Computed values

## AuNaClI (#25)
SevenNet-0+D3(BJ) (machine-learned potential) results
remark: doubtful: it relaxed to a cell whose proportions differ from the given one's by over 8%
volume: 25.6 Å³ per atom

## PbSiCl6 (P312), +0.75% shear strain between [11-20] and [0001]
r2SCAN results
electron effective mass: 1.33 electron masses

## MoCrB8 (C2/m), +0.8% uniaxial strain along [010]
PET-OMat-S (machine-learned potential) results
volume: 8.1 Å³ per atom

## Ga2AlAs3 (P3m1), on the lattice of Ga2AlP3
HSE06@PBE results
computed band gap: 1.78 eV

## SnCu2Ag (#25), -2.25% [001] uniaxial strain
PBEsol results
density of states within about 0.2 eV of the Fermi level: 0.272 states/eV per atom
energy relative to the unstrained cell: 1.884 meV/atom
uniaxial stress, positive in tension: -1.780 GPa

## Si4C3Ge (Amm2), +2% uniaxial strain along [001], other dimensions held
LDA results
density of states within about 0.2 eV of the Fermi level: 0.102 states/eV per atom

## TiSiC2 (#186), -3% [1-100] uniaxial strain
PBE results
lattice constant a: 3.171 Å
lattice constant c: 10.52 Å
density: 3.558 g/cm³
mean distance to the nearest neighbour: 1.914 Å
shortest distance from C to its first shell of neighbours: 1.888 Å
longest distance from C to its first shell of neighbours: 2.121 Å

## ZrTi7N4 (Amm2), -3% uniaxial strain along [001], other dimensions held
PET-MAD-S 1.6 (machine-learned potential) results
energy relative to the unstrained cell: 15.31 meV/atom
uniaxial stress, positive in tension: -13.35 GPa

## NbAlLu4O10 (#9), ε_biax = +1.5% in the (001) plane
PBE results
lattice constant a: 15.08 Å
lattice constant b: 6.957 Å
lattice constant c: 10.59 Å
density: 6.897 g/cm³
mean distance to the nearest neighbour: 1.942 Å
shortest distance from Al to its first shell of neighbours: 1.779 Å

## Pb2Cd2CuAu (#22), -1.5% [001] uniaxial strain
PBE results
remark: doubtful
mean transverse strain: 0.550 %

## AlMo4Mg (#12), ε_biax = -2.4% in the (001) plane
r2SCAN results
lattice constant a: 9.454 Å
lattice constant b: 3.178 Å
lattice constant c: 6.653 Å
density: 7.652 g/cm³
mean distance to the nearest neighbour: 2.651 Å
shortest distance from Mg to its first shell of neighbours: 2.806 Å

## Fe2MgP (#62)
PBE results
lattice constant a: 6.587 Å
lattice constant b: 6.497 Å
lattice constant c: 4.879 Å